Within r2SCAN, bismuth on the zinc site in stannite Cu2ZnGeS4 (site fraction 1/4) is found to have an a-axis lattice constant of 5.408 angstrom, a unit-cell edge length c of 10.60 angstrom, an average bond length at the dopant site (4 nearest neighbors) of 2.689 angstrom and a relative change in mean atomic volume of 4.604 %.